Simulation summary

Task: estimate the transition-state theory on optB88-vdW//r²SCAN+rVV10 (no better than guessing on published processes) result for the initial uptake of tetrakis(dimethylamido)hafnium after the inhibitor 3-hexyne (100 Pa; a full layer wherever it stays) on bare Co(0001) versus amorphous HfO2 with 6.7 OH per nm² (precursor at 10 Pa) (remark: r2SCAN+rVV10 missed its lab check on sticking probabilities; first steps on ideal surfaces, not a film's selectivity; one patch of a glass that a learned potential made; this approach missed its lab check on selectivity; uptake on Co(0001) is rough).
Answer: log10 of the ratio of the uptake rate on Co(0001) to that on HfO$_{2}$ at 150 °C -26.2, log10 of the ratio of the uptake rate on Co(0001) to that on HfO$_{2}$ at 250 °C -23.0 and log10 of the ratio of the uptake rate on Co(0001) to that on HfO$_{2}$ at 350 °C -20.7